the Ti-Ag compound TiAg₄ (space group I4/m, no. 87) was studied in SevenNet-l3i5 (machine-learned potential) (remark: without LO-TO splitting), where its highest-frequency Γ mode without LO–TO splitting equals 175 1/cm.

Within PET-OMat-S+D3(BJ) (machine-learned potential), the iron copper oxide FeCuO₃ (space group R3̄, no. 148) (remark: not the ground state; without LO-TO splitting) is found to have a highest-frequency Γ mode without LO–TO splitting of 570 1/cm.

Within GGA-PBEsol, SrLaSi4 (space group I-4m2) (remark: without LO-TO splitting) is found to have a highest-frequency Γ mode without LO–TO splitting of 454 1/cm.

the magnesium osmium oxide MgOsO₄ (space group Cmmm, no. 65) was studied in SevenNet-0+D3(BJ) (machine-learned potential) (remark: without LO-TO splitting), where its highest-frequency Γ mode without LO–TO splitting equals 792 1/cm.

Within r²SCAN, As₂Ga₅P₂Sb (space group C2, no. 5) (remark: without LO-TO splitting) is found to have a highest-frequency Γ mode without LO–TO splitting of 359 1/cm.

Within PET-OMat-S (machine-learned potential), the barium iron hydride BaFe₂H₆ (space group P6/mmm, no. 191) (remark: without LO-TO splitting) is found to have a highest-frequency Γ mode without LO–TO splitting of 1298 1/cm.

Within Stillinger-Weber (force field), Se₂TeZn₃ (space group Cc, no. 9) (remark: without LO-TO splitting) is found to have a highest-frequency Γ mode without LO–TO splitting of 324 1/cm.

the cadmium zinc telluride Cd₄ZnTe₅ (space group I4̄, no. 82) was studied in GGA-PBEsol (remark: without LO-TO splitting), where its highest-frequency Γ mode without LO–TO splitting equals 172 1/cm.